DFT results

At the HSEsol level, Ca2NiPd in Fm-3m, cubic (in the Ca2PtPd lattice) (remark: doubtful: the cells may be in different spin or electronic states, so their differences needn't come from the stated change; without LO-TO splitting) shows a top zone-centre optical mode of 210 1/cm.
At the optPBE-vdW level, PSF3 in Pmn2_1, orthorhombic (at p = 1 GPa) shows a theoretical band gap of 4.23 eV.